{"compound": "hydroxylated (101) face of α-cristobalite SiO₂ with 4.9 OH nm⁻² present as single silanols", "system": "those unreacted O-H bonds that were held in place (5 per cell) around the step O-MoCl4* + N2H4 → O-MoCl3(NHNH2)* + HCl (earlier: MoCl5 binds at O-H and loses Cl as HCl), simulation cell of 1.6 nm²", "method": "finite-field PBEsol", "remark": "not checked against measurements; the product may have lower forms; each bond is taken as a local mode", "total IR int. of their str. modes (after step, out-of-plane E-field) [km/mol]": 50}